DFT results

- amorphous SiO2 with 4.1 Si-CH3 per nm², B atom (in BF2; bonded to 2 F, and to C of the surface) of reacted BF3 (split into CH3BF2 (with CH3 from the slab, with no bond to the surface) and F (on Si)), coverage 0.69 per nm²: PBEsol ΔSCF on r2SCAN+rVV10 geometries (remark: not checked against measurements; one small patch, and a learned potential made the glass; other products may be lower) boron 1s core-electron binding energy shift (ΔCEBE) from B bonded to 3 F in gaseous BF₃ -4.22 eV
- c-BN, C on the B site, charge -1, atom: B with 3 N at 1.54 Å and 1 C at 1.61 Å, 1.6 Å from the defect: HSE06 ΔSCF on r2SCAN geometries (remark: such values missed their lab check, which had only other elements) ΔE_B(B 1s) relative to the perfect crystal -1.38 eV
- beta-Si₃N₄, B on the Si site complexed with H at an interstitial site, charge 0, atom: B with 3 N at 1.47 to 1.52 Å, part of the defect: PBEsol ΔSCF on r2SCAN geometries (remark: such values missed their lab check, which had only other elements) B 1s XPS chemical shift vs. B on the Si site (q = -1) 0.52 eV
- 4H-SiC (space group P6₃mc), B on the C site complexed with P on the Si site, 4H polytype, charge 0, on the C site with 4 Si at 1.89 Å and the Si site with 4 C at 1.88 to 1.89 Å, atom: B with 1 P at 1.85 Å and 3 Si at 1.94 Å, part of the defect: HSE06 ΔSCF on r2SCAN geometries (remark: such values missed their lab check, which had only other elements) B 1s XPS chemical shift vs. B on the Si site (q = -1) -2.83 eV
- Si, substitutional B complexed with Ni at an interstitial site, charge -1, atom: B with 1 Ni at 2.02 Å and 4 Si at 2.03 to 2.14 Å, part of the defect: r2SCAN ΔSCF (remark: such values missed their lab check, which had only other elements; one k-point can split like atoms by about 0.3 eV) B 1s XPS chemical shift vs. B on the Si site (q = -1) 0.26 eV, initial-state component of the B 1s XPS chemical shift, referenced to boron substituting for silicon in the -1 charge state 0.29 eV, final-state screening term in ΔE_B(B 1s) relative to B_Si(q = -1) -0.03 eV
- zinc-blende BAs, B monovacancy complexed with H at an interstitial site, charge -2, atom: B with 4 As at 2.05 to 2.08 Å, 3.4 Å from the defect: r2SCAN ΔSCF (remark: such values missed their lab check, which had only other elements) ΔE_B(B 1s) relative to the perfect crystal -0.96 eV, initial-state B 1s binding-energy shift with respect to the pristine crystal -0.95 eV, final-state contribution to the B 1s core-level shift relative to the perfect crystal -0.01 eV